Q: What does r²SCAN give for MoFe4 [I4/m, No. 87] (remark: doubtful)?
A: The computed energy band gap is 0.00 eV.

Q: What does GGA-PBEsol give for LaPrSc2Pt4Zn2 [C222, No. 21]?
A: The enthalpy of formation is -0.93 eV per atom.